Simulation summary

Formula	Symmetry	System	Theory	Remark	Result	experiment
Al2W	Fm-3m	lattice parameters set to TaAl2 values	revPBE	-	average band velocity magnitude at EF 3.288 10⁵ m/s	-
L11 NiCu	R-3m	-	DFT-PBEsol	-	average band velocity magnitude at EF 3.557 10⁵ m/s; max. atomic spin moment ms 0.227 μ_B; structural energy difference relative to the P4/mmm form -37.67 meV atom⁻¹	-
B2 CoFe	Pm-3m	+2.4% uniaxial strain along [001], other dimensions held	DFT-PBE	-	average band velocity magnitude at EF 4.040 10⁵ m/s; spin polarisation near the Fermi level -52.66 %; max. atomic spin moment ms 2.822 μ_B; stress along the uniaxial loading direction (positive for tension) 6.393 GPa	unstrained Fe0.5Co0.5 (B2, Pm-3m): ordered moment 3 μB (for Fe, ordered alloy, approximate value, polarised neutron diffraction)
hcp Pd	P63/mmc	-	rev-vdW-DF2	doubtful	average band velocity magnitude at EF 2.236 10⁵ m/s	-